Computed values

adsorbed Mo(CH2CHCHCH2)2 on Mo(110) by RPBE//rev-vdW-DF2 (remark: the same calculation in rev-vdW-DF2 missed its lab check) => formation energy E_f with respect to solid molybdenum and gaseous CH4 and H2 8.32 eV